First-principles data

We ran rev-vdW-DF2 on Al4N2PSb in Cm (on the lattice of Ga4N2PSb) and found that its density of states within about 0.2 eV of the Fermi level is 0.236 states/eV per atom.